band alignment (HSE06, as a correction to r²SCAN+rVV10) gives the (001) face of tetragonal Ba3 F3 Hf3 O8 Rb1 (No. 129) (against: CdTe) a barrier for electrons from CdTe by HSE06 at the most stable face of 4.94 eV, a barrier for holes from CdTe by HSE06 at the most stable face of -1.47 eV and a limiting barrier from CdTe by HSE06 of -1.47 eV. band alignment (HSE06, as a correction to r²SCAN+rVV10) predicts that the (10-14) surface of LiDyO2 (R-3m) (against: CdTe) (remark: the crystal distorts in a learned potential; 4f levels left out) has a barrier for electrons from CdTe by HSE06 at the most stable face of 4.39 eV, a barrier for holes from CdTe by HSE06 at the most stable face of -0.06 eV and a limiting barrier from CdTe by HSE06 of -0.06 eV.